First-principles data

[PBEsol] T′-La2CuO4 in I4/mmm, (100) surface, 4.0 Å film: electronic DOS in a window of about ±0.2 eV centered on the Fermi energy = 0.222 states/eV per atom